Calculated properties

a-SiO₂ with 4.1 F atoms/nm², etch step (*O)SiF3 + CH3F(g) → *OCH3 + SiF4(g) (CH3F breaking the last Si-O back bond; once the site has reacted with 2 HF), at the silicon atom originally bound to fluorine at 1.56, 1.57 and 1.57 Å and to oxygen at 1.60 Å, with the 1.60 Å bond being cleaved, 1.45 nm² slab model by r2SCAN+rVV10 (remark: one patch of a glass that a learned potential made; one site of one small amorphous model; the surface is metastable, as it has a lower form) => zero-point contribution to the activation barrier measured from the adsorbed reactant -0.03 eV, zero-point energy correction to the TS energy with respect to the isolated reactants 0.00 eV, ΔZPE for reactant adsorption 0.03 eV, zero-point energy correction to the reaction energy from separated reactants to separated products 0.02 eV